First-principles data

r²SCAN predicts that a substitutional carbon impurity at the nitrogen site (next to 6 Hf) in Hf3Zr2N5 (C2/m) (1 out of 15) has a density of electronic states g(E) within roughly 0.4 eV on either side of the Fermi level of 0.287 states/eV per atom.
rev-vdW-DF2 predicts that a neutral rhenium-on-molybdenum antisite (site 1 of 2) in WMo2ReSe8 (Pmm2) (24 atoms per supercell) has a density of electronic states g(E) within roughly 0.4 eV on either side of the Fermi level of 0.343 states/eV per atom.
LDA gives Zr2CN (P4/nmm) a density of electronic states g(E) within roughly 0.4 eV on either side of the Fermi level of 0.200 states/eV per atom.
optB88-vdW predicts that a neutral vacant oxygen site (next to 2 Nb) in Ba2NbTiO6 (P4/mmm) (30 atoms per supercell) has a density of electronic states g(E) within roughly 0.4 eV on either side of the Fermi level of 0.324 states/eV per atom.
PBE gives neutral hydrogen in an interstitial position in ZrTiN2 (R-3m) (32 atoms per supercell) a density of electronic states g(E) within roughly 0.4 eV on either side of the Fermi level of 0.367 states/eV per atom.
PBEsol gives IrAgSi2 (Pmn2_1) a density of electronic states g(E) within roughly 0.4 eV on either side of the Fermi level of 0.346 states/eV per atom.
PBEsol gives In3Al3N4As2 (P3m1) a density of electronic states g(E) within roughly 0.4 eV on either side of the Fermi level of 0.074 states/eV per atom.
PBE predicts that Sn2GeC (P-4m2) has a density of electronic states g(E) within roughly 0.4 eV on either side of the Fermi level of 0.217 states/eV per atom and an enthalpy of mixing ΔH_mix from the F-43m end members SnC and SnGe of 240.5 meV atom⁻¹.